| Formula | Symmetry | Method | E_form [eV/atom] |
|---|---|---|---|
| Mo3ReS6Se2 | P3m1, no. 156 | PBE+D3(BJ) | -0.78 |
| CoGa4Ho | Cmcm, no. 63 | DFT (PBE) | -0.49 |